Simulation summary

crystal	system	functional	remark	result
regular Si-O bond near the interface of SiO2-covered polar 4H-SiC faces (model 3)	0.2 Å into the amorphous SiO2 from interface 1, the Si face, (0001), of 4H-SiC against SiO2, total charge 0, reaction: Si-O + H2 → Si-H + H-O	HISS	one path at one site in one model; not checked against measurements	relative energy of the initial state (zero: separated neutral site and H2 gas molecule) 0.11 eV; energy of the transition state with respect to the neutral site plus free H2 2.30 eV; energy of the reaction-path end point relative to the neutral site and H2 at infinite separation 0.23 eV
a regular Al-O bond near the interface of amorphous Al2O3 on monolayer WSe2	1.8 Å into the amorphous Al2O3 from interface 1, total charge 0, reaction: among the atoms of Al-O + H2, a step that breaks Al-O and H-H and forms Al-H, Al-O and O-H	HSE06+D3(BJ)	one path at one site in one model; an end point may not be fully relaxed; not checked against measurements	relative energy of the initial state (zero: separated neutral site and H2 gas molecule) 0.52 eV